## cubic Sc2IrCo intermetallic (No. 225), (110) facet, 8.9 Å slab
PBEsol+DMFT results
largest lasting moment of a d shell in the paramagnet: 0.596 μB
largest instantaneous moment of a d shell: 1.497 μB
mass enhancement of the quasiparticles: 1.553

## orthorhombic calcium rhodium boride (CaRh2B2) (No. 70)
PBEsol+DMFT results
largest lasting moment of a d shell in the paramagnet: 0.000 μB
largest instantaneous moment of a d shell: 1.210 μB
mass enhancement of the quasiparticles: 1.031

## cubic lanthanum palladium sulfide (LaPd3S4) (No. 223), neutral antisite sulfur on the palladium sublattice, 32 atoms/cell
PBEsol+DMFT results
largest lasting moment of a d shell in the paramagnet: 0.082 μB
largest instantaneous moment of a d shell: 0.834 μB

## monoclinic manganese zinc fluoride (MnZnF4) (No. 14), (010) facet, 4.8 Å slab
PBEsol+DMFT results
remark: not the ground state
largest lasting moment of a d shell in the paramagnet: 4.920 μB
largest instantaneous moment of a d shell: 4.928 μB

## orthorhombic yttrium manganese germanide (YMnGe) (No. 62), zinc atom occupying a manganese lattice site, 1 of 8 replaced
PBEsol+DMFT results
largest lasting moment of a d shell in the paramagnet: 3.223 μB
largest instantaneous moment of a d shell: 3.439 μB

## orthorhombic TiTaRuCo intermetallic (No. 47), tungsten atom occupying a tantalum lattice site, 1 of 8 replaced
PBEsol+DMFT results
largest lasting moment of a d shell in the paramagnet: 0.930 μB
largest instantaneous moment of a d shell: 1.603 μB

## tetragonal hafnium vanadium germanide (Hf2VGe2) (No. 127)
PBEsol+DMFT results
largest lasting moment of a d shell in the paramagnet: 0.534 μB
largest instantaneous moment of a d shell: 1.975 μB
mass enhancement of the quasiparticles: 1.371

## TiCoPtAl (R3m)
PBEsol+DMFT results
largest lasting moment of a d shell in the paramagnet: 1.234 μB
largest instantaneous moment of a d shell: 1.655 μB

## trigonal Fe2Mn intermetallic (No. 164)
PBEsol+DMFT results
largest lasting moment of a d shell in the paramagnet: 1.536 μB
largest instantaneous moment of a d shell: 2.480 μB

## hexagonal scandium nickel silicide (Sc2Ni3Si) (No. 194)
PBEsol+DMFT results
largest lasting moment of a d shell in the paramagnet: 0.045 μB
largest instantaneous moment of a d shell: 1.017 μB
mass enhancement of the quasiparticles: 1.170

## trigonal barium ruthenium vanadium oxide (BaRuV2O8) (No. 164)
PBEsol+DMFT results
largest lasting moment of a d shell in the paramagnet: 1.607 μB
largest instantaneous moment of a d shell: 2.015 μB

## Mn3B4 (Immm)
PBEsol+DMFT results
largest lasting moment of a d shell in the paramagnet: 1.532 μB
largest instantaneous moment of a d shell: 2.364 μB

## fct CoPt, gallium atom occupying a platinum lattice site, 1 of 16 replaced
PBEsol+DMFT results
largest lasting moment of a d shell in the paramagnet: 1.402 μB
largest instantaneous moment of a d shell: 1.845 μB

## monoclinic niobium titanium telluride (NbTi2Te6) (No. 12), two-dimensional crystal, 1-layer slab
PBEsol+DMFT results
largest lasting moment of a d shell in the paramagnet: 0.296 μB
largest instantaneous moment of a d shell: 1.772 μB
mass enhancement of the quasiparticles: 1.183

## trigonal cobalt nickel germanide (Co6NiGe4) (No. 156), neutral cobalt-site vacancy (site 5 of 6), 33 atoms/cell
PBEsol+DMFT results
largest lasting moment of a d shell in the paramagnet: 0.562 μB
largest instantaneous moment of a d shell: 1.508 μB

## monoclinic titanium vanadium tin sulfide (TiVSn2S8) (No. 12)
PBEsol+DMFT results
largest lasting moment of a d shell in the paramagnet: 1.081 μB
largest instantaneous moment of a d shell: 1.907 μB